According to DD-r2SCANH, Br₇CsLuY [Amm2] has a computed energy band gap of 5.35 eV.
According to r2SCAN+SOC, the (100) surface plane of Hg₃Te₅Zn₂ [I-4m2] (4.5 Å film) (remark: doubtful: it includes the strain energy of another functional's geometry) has a surface energy σ of 0.17 J m-2.
At the DFT (r2SCAN) level, the (311) surface of L12 Fe3Ga [Pm-3m] (5.4 Å film) shows an avg. NN distance r_NN of 2.477 angstrom, a film thickness t from the outermost nuclear positions of 4.492 angstrom and a minimum distance between any two atoms of 2.432 angstrom.
According to rVV10, S₂Sb₄SeTe₃ [Cm] has a mean atomic volume of 30.0 A^3/atom.
According to r2SCAN+rVV10, a 2D sheet of Ge₄Se₅Sn₄Te₃ [Pm] (2 layers) has an avg. NN distance r_NN of 2.669 angstrom, a thickness d from the bottommost to the topmost atom of 20.91 angstrom and an average spacing between neighboring layers of 11.78 angstrom.
According to DFT (r2SCAN), Ca₂CuP₂Pd [Amm2] has a computed energy band gap of 0.00 eV.
According to hybrid DFT (HSE06), the (11-20) surface plane of Ac₂S₂Te [P-3m1] (9.7 Å film) has an IP of 4.87 eV.
At the DFT (r2SCAN) level, copper-site mercury (Hg_Cu) in Cu₂LaO₄ [I4₁/a] (1 in 8) (remark: doubtful: the cells may differ in a second way, such as a distortion that only some of them made, so their differences needn't come from the stated change) shows a density of states within about 0.4 eV of the Fermi energy of 0.134 states/eV per atom, a spin polarisation of the electronic states near the Fermi level of 45.55 % and a highest spin moment of any atom of 0.582 Bohr magnetons.
At the SevenNet-0 (machine-learned potential) level, Se substituting for O (4-fold site) in Mg2BiPO6 [Cmcm] (1 in 24) shows a ΔE_sub of 4.29 eV.
At the MS1 level, the (100) surface of La4HfAs5 [I4] (9.4 Å film) (remark: doubtful: it includes the strain energy of another functional's geometry) shows a surface energy σ of 0.85 J m-2.
According to DFT-PBEsol, a neutral palladium vacancy (V_Pd) (site 3 of 4) in Cr₂Pd₉Sc [P4/mmm] (48-atom cell) (remark: not the ground state) has a density of states within about 0.4 eV of the Fermi energy of 1.031 states/eV per atom, a spin polarisation of the electronic states near the Fermi level of 43.24 % and a highest spin moment of any atom of 2.889 Bohr magnetons.
At the DFT-PBEsol level, a neutral Mo-on-Al antisite in WMo2Al [P42/mmc] (32-atom cell, from the pure elements) shows an E_form of 1.70 eV.
According to hybrid DFT (HSE06), the (110) surface plane of Ir₄Pt₅ [I4/mmm] (11.7 Å film) has an E_vac − E_F of 5.77 eV.
According to DFT (r2SCAN), a neutral antimony-on-scandium antisite (Sb_Sc) in Ag₂SbSc [P4/mmm] (32-atom cell, from the pure elements) has an E_form of 3.64 eV.
At the DFT (r2SCAN) level, a neutral niobium self-interstitial (Nbᵢ) in NNbTa [P-3m1] (24-atom cell) shows a maximum host-atom displacement of 0.268 angstrom.
According to rVV10, a neutral hafnium self-interstitial (Hfᵢ) in HfSSe₃Zr [P2/m] (24-atom cell) has a computed occupied-unoccupied gap of 0.000 eV.
According to HISS, the (010) surface plane of Ag₂AuF₆Ga [C2/m] (12.8 Å film) has a computed energy band gap of 3.97 eV.
According to hybrid DFT (HSE06), a neutral zirconium-on-hafnium antisite (Zr_Hf) in HfRhRuZr [F-43m] (32-atom cell) has a density of states within about 0.4 eV of the Fermi energy of 0.648 states/eV per atom.
According to DFT (r2SCAN), In substituting for Al in VMoMnFeAl [R3m] (1 in 7) has a ΔE_sub of 1.97 eV.
According to PET-OMat-S (machine-learned potential), CoMoNi₂Si₅ [I-4m2] has a formation energy of -0.29 eV per atom.
At the DFT (r2SCAN) level, the (010) surface plane of GaLa₂Pt [P2₁/m] (6.5 Å film) shows an avg. NN distance r_NN of 2.889 angstrom, a film thickness t from the outermost nuclear positions of 4.628 angstrom and a minimum distance between any two atoms of 2.584 angstrom.
At the DFT-PBEsol level, yttrium-site sodium (Na_Y) in beta-O₇Si₂Y₂ [C2/m] (1 in 6) shows a ΔE_sub of 9.49 eV.
According to hybrid DFT (HSE06), Cd substituting for Ta in TaPd [P4/nmm] (1 in 16) has a ΔE_sub of 1.06 eV.
According to DFT-PBEsol, Hf4CuZn3 [P4/mmm] has a minimum optical phonon frequency ω_min at the Γ point (imaginary modes negative) of 59.85 cm^-1.
At the DFT-PBEsol level, a neutral K vacancy (8-fold site) in K4PbF6 [R-3c] (44-atom cell, from the pure elements) shows an E_form of 3.94 eV.
According to DFT-PBEsol, BaCrO₄Sr [P2₁/m] has a conduction-band effective mass of 1.47 m_0.
At the hybrid DFT (HSE06) level, gold-site silver (Ag_Au) in As₂AuGe [I-42d] (1 in 8) shows a density of states within about 0.4 eV of the Fermi energy of 0.356 states/eV per atom.
According to DFT (LDA), selenium-site tin (Sn_Se) (site 1 of 4) in 4Ha-Se₂Ta (1 in 32) (remark: doubtful: it includes the strain energy of another functional's geometry) has a ΔE_sub of 1.70 eV.
According to r2SCANh, tellurium-site bismuth (Bi_Te) in AlCuSTe [Cc] (1 in 8) has a computed maximum gap around the Fermi energy of 1.309 eV, a computed occupied-unoccupied gap of 0.872 eV, a net μ_spin per cell of 1 Bohr magnetons and a highest spin moment of any atom of 0.229 Bohr magnetons.
According to r2SCAN+rVV10, a neutral copper vacancy (V_Cu) in CuMnZn₆ [P4/mmm] (32-atom cell, from the pure elements) (remark: doubtful: it includes the strain energy of another functional's geometry) has an E_form of 0.71 eV.
According to optB88-vdW, the (110) surface plane of Cr₅Ir [P4/mmm] (4.0 Å film) has a magnetization M of 0.00 μB/atom.
According to MACE-MPA-0 (machine-learned potential), O₂Pb [Pnma] has a formation energy of -0.96 eV per atom. Experiment gives O2Pb (tetragonal, P42/mnm) a formation enthalpy of -277.4 kJ/mol, or -0.9584 eV/atom (298 K).